When the reaction Ru(chd)(CO)3* + O* → Ru(cyclo[CH2CHCHCHCHCH])(CO)3* + OH* on Ru(0001) precovered with 7.5 O per nm² (1.59 nm² cell, chd: 1,3-cyclohexadiene) is calculated with harmonic transition-state theory on RPBE//rev-vdW-DF2 (remark: may be too fast, as any rise to the separated fragments isn't counted), the log10 of the forward rate constant in s⁻¹ (200 °C, per site at unit coverages) is -3.9, the log10 of the forward rate constant in s⁻¹ (300 °C, per site at unit coverages) is -0.8 and the log10 of the forward rate constant in s⁻¹ (400 °C, per site at unit coverages) is 1.4.